Computed values

Crystal	Symmetry	Case	Theory	Remark	Result
Si2ON2	Cmc2_1	tantalum interstitial (Ta_i)	r2SCAN with HSE06 band edges	a lower state may be missing; spin-orbit coupling matters here, and is left out; less sure for a partly filled d or f shell; the host's gap may be too narrow	(0/-) charge transition level above the VBM 4.50 eV; (0/-) charge transition level below the CBM 2.11 eV; (-/2-) charge transition level above the VBM 5.57 eV; (-/2-) charge transition level below the CBM 1.04 eV
V_O in a-In-Zn-O (In:Zn = 1:2)	-	Fermi level at the conduction band minimum, against ½O2	HSE06 (relaxed in HSE06)	a learned potential made the glass; not checked against measurements	σ(E_f,min + E_m,LR) over samples, q = +2 0.33 eV
Au5Sr	P6/mmm	(0001) top surface, current in that plane and perpendicular to [11-20], single crystal with fully diffuse surfaces	r2SCAN + a Boltzmann size-effect model	not checked against measurements; its bulk resistivity comes from a calculation that missed its lab check	electrical resistivity as a 5 nm thin film at 295 K 39.3 μΩ cm; electrical resistivity as a 10 nm thin film at 295 K 31.9 μΩ cm; electrical resistivity as a 20 nm thin film at 295 K 27.5 μΩ cm
isolated neutral He–Cs diatomic system	-	lowest electronic state found, spin-unrestricted	scalar-relativistic r2SCAN	-	number of unpaired electrons (n_α − n_β) at r = 2.8 Å 1; number of unpaired electrons (n_α − n_β) at r = 3 Å 1; number of unpaired electrons (n_α − n_β) at r = 3.25 Å 1; number of unpaired electrons (n_α − n_β) at r = 3.5 Å 1
bare TiC(100)	-	reaction HfCl4 → HfCl3* + Cl* at a full inhibitor layer of butanethiol (bound by BuSH → C4H9S* + H*; 2.5 per nm²), 1.21 nm² cell, gas at 10 Pa	transition-state theory on r2SCAN+rVV10	not checked against measurements; an unconfirmed saddle; with estimated vibrations	Arrhenius activation energy referenced to the adsorbed state at 250 °C 1.04 eV; lg(A/s⁻¹) for the forward reaction of the adsorbed reactant, T = 250 °C 13.1; log10 k_fwd (k_fwd in s⁻¹, adsorbed reactant) at 250 °C 3.1; log10(k_rev/s⁻¹) at 250 °C 9.8; log10 of the forward turnover frequency in s⁻¹ at 250 °C, neglecting the reverse reaction 3.0
gaseous ZnMe2(NH3)	-	name: amminedimethylzinc	ωB97M-V//ωB97X-D3(BJ)	not checked against measurements	IE_v 8.67 eV; IP_ad 7.75 eV
the gas-phase dissociation WO2(NH2)2⁺ → WO(NH2)2⁺ + O	-	-	ωB97M-V//ωB97X-D3(BJ)	not checked against measurements	dissociation energy (T = 0 K) 4.29 eV
P21/c monoclinic phase of ZrO2 with Bi dopants at 6.25% of cation sites and charge-neutralizing O vacancies at 1.56% of sites	-	stress-free, one quasi-random Zr30Bi2O63 cell	DFT-r2SCAN	not checked against measurements	computed band gap E_g (counting any defect levels) 2.9 eV
monoclinic HfO2	P21/c	Ta on Hf's site, net spin 1 μB at charge 0 and 2 μB at charge -1	DFT-r2SCAN	the host also self-traps holes; such energies were too low in their lab check	photon energy of vertical emission on hole capture at charge -1, if radiative 3.61 eV
4H-SiC	-	nitrogen-oxygen pair (N_C–O_i), 4H polytype, charge 0, spin 1/2, on the quasi-cubic site of C, about Cs symmetry, nucleus: O with 1 C at 1.41 Å and 2 Si at 1.62 to 2.07 Å, part of the defect, 1.62 Å from the atom with the most spin	DFT-HSE06	this charge is never the stable one	¹⁷O HFC principal value A_ii (lowest in magnitude) -15.4 MHz; intermediate-magnitude principal value of the ¹⁷O hyperfine tensor -15.9 MHz; principal component of A(¹⁷O) with the largest absolute value -16.3 MHz; A_iso^core(¹⁷O) -0.31 MHz
polar orthorhombic (Pca21) Hf0.5Zr0.5O2 with Lu on 6.25% of the cation sites and compensating vacancies on 1.56% of the O sites	-	(111) film at 0% biaxial strain, one quasi-random Hf15Zr15Lu2O63 cell	r2SCAN+rVV10	not checked against measurements	a-axis lattice parameter 5.250 Å; b lattice parameter 5.052 Å; cell parameter c 5.093 Å
one P atom filling a single Si vacancy 5.0 Å beneath the Ni/Si-terminated (010) facet of NiSi	-	axes b < a < c	BEEF-vdW on rescaled rev-vdW-DF2 geometries	the same calculation in rev-vdW-DF2 missed its lab check on pure metals	E_form(P_Si) with respect to PH3(g) − 3/2 H2(g) and solid Si -0.02 eV
diamond cubic Si	Fd-3m	substitutional zinc (ZnSi), neutral, 2 unpaired electrons, 1e20 defects/cm³	HSE06 (partly with r2SCAN force constants) + T-matrix and Boltzmann transport	the same calculation in r2SCAN missed its lab check; leaves out scattering by the defect's spin or reorientation; rough, as its electronic state depends on the k-points	average phonon-defect scattering rate at 1 THz due to force-constant changes only 0.33 ns⁻¹; average phonon-defect scattering rate at 1.5 THz due to force-constant changes only 2.0 ns⁻¹; average phonon-defect scattering rate at 2 THz due to force-constant changes only 8.2 ns⁻¹; average phonon-defect scattering rate at 3 THz due to force-constant changes only 130 ns⁻¹; average phonon-defect scattering rate at 4 THz due to force-constant changes only 160 ns⁻¹; average phonon-defect scattering rate at 6 THz due to force-constant changes only 100 ns⁻¹
gaseous HfCl2(OiPr)⁺	-	singlet, cation of: dichloro(isopropoxo)hafnium	ωB97X-D3(BJ)	-	zero-point vibrational energy 2.756 eV
splitting of the Si–Si bond of the SiGe model cluster SiH(GeH3)(SiH3)-SiH3 in water with OH⁻ as the etching species	-	3 further explicit waters, etchant at 1 mol/L, associative path	LC-ωPBE-D3(BJ)/SMD//B3LYP-D4	this method missed its lab check; the change with temperature is unreliable	log10 of the Eyring rate constant per bond (s⁻¹) at 80 °C and 1 M etchant -0.5
ZrO2, polar orthorhombic Pca21 structure, O sublattice 1.56% vacant with no charge compensation	-	(111) film at 0% biaxial strain, Zr32O63 cell, single domain, axis 1 the long one and 3 along the polarization as counted from fluorite	r2SCAN+rVV10	not checked against measurements	e33 piezoelectric coefficient -1.84 C/m²; e31 piezoelectric coefficient -1.57 C/m²; e32 piezoelectric coefficient -1.88 C/m²; e15 piezoelectric coefficient -0.23 C/m²; e24 piezoelectric coefficient 0.72 C/m²
HF adsorbed on hydroxylated monoclinic ZrO2(-111), with 4.5 bridging OH per nm²	-	coverage 0.75 per nm², intact	rev-vdW-DF2//r2SCAN+rVV10	not checked against measurements; at best metastable, as a reacted form is lower in r2SCAN+rVV10	binding energy to the surface (negative if bound) -0.84 eV
the gas-phase ion-pair formation e⁻ + GaCl2(OSiH3) → GaCl(OSiH3)⁺ + Cl⁻ + e⁻	-	-	CCSD(T)//ωB97X-D3(BJ)	not checked against measurements	0 K thermochemical limit for the reaction 8.50 eV
AlN in the amorphous state	-	one Ar atom, at one cell's bottleneck, in a ring of 6 Al and 6 N atoms, centred 1.91 Å from the nearest atom of the undisturbed glass, closest contact Ar to Al 2.25 Å	rev-vdW-DF2 on r2SCAN+rVV10 geometries	not checked against measurements; a learned potential made the glass; bonds of the glass change; a lower path may be missing; counted from a lower form of the glass	percolation barrier for diffusion through the glass, measured from the deepest site 4.51 eV
amorphous TiO2 surface bearing 4.1 OH groups per nm²	-	reaction O-H* + MoO2Cl2 → O-MoO2Cl* + HCl at a full inhibitor layer of 3-hexyne (bound by hexyne + H* → C6H11*; 2.7 per nm²), 1.46 nm² cell, gas at 10 Pa	transition-state theory on rev-vdW-DF2//r2SCAN+rVV10	not checked against measurements; one patch of a glass that a learned potential made; the separated products may be too high; with estimated vibrations	E_a,des of the gaseous product at 400 °C (Arrhenius) 0.31 eV; log10 of the desorption rate constant of the gaseous product in s⁻¹ at 400 °C 12.7
clean W(110) surface	-	surface W atom (bonded to H and 10 W, and to S of the adsorbate; 0.1 Å above the adsorbate-free surface's top heavy atom) beside reacted PhSH (split into C6H5S (on W) and H (on W)), coverage 0.88 per nm²	RPBE ΔSCF on r2SCAN+rVV10 geometries	its lab check passed, but had no case like this; other products may be lower	W 4f7/2 binding energy (referenced to the Fermi level, calibrated to one measured line) 31.32 eV; XPS chemical shift of W 4f7/2 from the substrate component -0.07 eV
gas-phase reaction GaH2F → GaH + HF	-	-	CCSD(T)//PBE0-D3(BJ)	not checked against measurements	one-step enthalpic barrier at 298 K 234.4 kJ mol⁻¹
clean AlN(11-20)	-	reaction Mg (adatom) + Al (top layer) → Mg (top layer) + Al (adatom) (an adatom's exchange into the top layer), 1.07 nm² cell	r2SCAN+rVV10	not checked against measurements	reaction energy (ΔE_rxn) 0.60 eV
bare Cu(111) surface	-	ordered monolayer of the carboxylic acid C7HF5O2 (R-COOH → RCOO* + ½ H2, R = pentafluorophenyl), 2.6 molecules per nm², 1 per cell	optB88-vdW on rev-vdW-DF2 geometries	not checked against measurements; noisy by about 0.05 eV	Φ_bare 5.08 eV
ligand-exchange equilibrium [Bi(H2O)8]³⁺ + C2H3O2⁻ ⇄ [Bi(C2H3O2)(H2O)6]²⁺ + 2 H2O in aqueous medium	-	ligand, in any protonation state: acetate	r2SCAN-D4/SMD//B3LYP-D4 with 12 explicit outer waters	the same calculation in ωB97M-V/SMD missed its lab check; the method's mean absolute error on like measurements is 1.9 log units; a structure keeps a stray imaginary mode	log10 of the association constant at 25 °C 4.3
Mo(110), with half a layer of O in threefold hollows (2×1)	-	reaction Hf(NMe2)4 → C8H23HfN4* + H* (by C-H scission, on the surface's metal atoms; Hf(NMe2)4 = tetrakis(dimethylamido)hafnium), 1.12 nm² cell	optB88-vdW//r2SCAN+rVV10	r2SCAN+rVV10 missed its lab check on barriers; a lower path may exist; crowded by its periodic images; other bonds change too; the adsorbed molecule has a nearly broken bond	activation barrier from the adsorbed state 0.82 eV
a 3-layer stack of InSe in AbbA CaaC AbbA stacking	-	sites lettered from the bottom, anions in capitals, in an applied vertical field D/ε0, positive upward, atoms held fixed, steps are vacuum above minus below, without the applied field's own drop	HSE06 on r2SCAN+rVV10 geometries	not checked against measurements	potential step under an external out-of-plane electric field of -2 V/nm -4289.6 mV; potential step under an external out-of-plane electric field of 0 V/nm 0.0 mV; potential step under an external out-of-plane electric field of 2 V/nm 4289.6 mV
gas-phase reaction Pd(dmp)2 → Pd(dmp) + dmp	-	dmp: 3-dimethylaminopropyl	a collision-limit estimate on r2SCAN-D4//PBE0-D3(BJ)	not checked against measurements	log₁₀ of the upper-bound high-pressure-limit rate coefficient in s⁻¹ at 200 °C -13.8; log₁₀ of the upper-bound high-pressure-limit rate coefficient in s⁻¹ at 300 °C -7.4; log₁₀ of the upper-bound high-pressure-limit rate coefficient in s⁻¹ at 400 °C -2.9
anatase-type TiO2 doped with 1 Ti-site Mg and 2 O-site F per 8 formula units	-	lowest arrangement found, stress-free, space group Cm, the ideal anatase cell's axes a ≤ b	r2SCAN+rVV10	not checked against measurements; includes local shifts around the defects	average polar shift of Ti in the a direction 0.019 Å; mean Ti polar displacement ⟨u_b⟩ 0.000 Å; mean polar off-centring of titanium along the c axis 0.054 Å; ionic polarization calculated from formal charges 8.9 μC/cm2
bare Ir(111)	-	surface Ir atom (bonded to 9 Ir, and to F of the adsorbate; level with the adsorbate-free surface's top heavy atom; one of 3 alike) beside reacted SF6 (split into F3S (on Ir) and 3 × F (on Ir)), coverage 0.98 per nm²	r2SCAN ΔSCF on r2SCAN+rVV10 geometries	its lab check passed, but had no case like this; other products may be lower	Ir 4f7/2 binding energy (referenced to the Fermi level, calibrated to one measured line) 60.88 eV; XPS chemical shift of Ir 4f7/2 from the substrate component 0.07 eV; initial-state contribution to the substrate-referenced iridium 4f7/2 binding-energy shift 0.07 eV; relaxation contribution to the Ir 4f7/2 chemical shift with respect to the substrate peak 0.00 eV
conversion of adsorbed MoO(NH3)(OH) to adsorbed MoO(H2O)(NH2) on Mo/N-terminated β-Mo2N(001)	-	-	harmonic transition-state theory on RPBE//rev-vdW-DF2	only an estimate, as no saddle converged	log10 k_fwd (s⁻¹) at 200 °C -0.6; log10 k_fwd (s⁻¹) at 300 °C 1.7; log10 k_fwd (s⁻¹) at 400 °C 3.3; log10 k_r (s⁻¹) for the reverse reaction at 300 °C 6.1
shorted thin-film capacitor of wurtzite-structured AlN(0001) with N-terminated TiN(111) as top and bottom electrodes	-	8 cation planes thick, rock-salt TiN strained to fit the film, abrupt single-domain model	TASK on r2SCAN+rVV10 geometries	not checked against measurements; an electrode reconstructed; sensitive to the k-mesh	out-of-plane electric field in the film (negative when opposite to the polarization) 3.0 MV/cm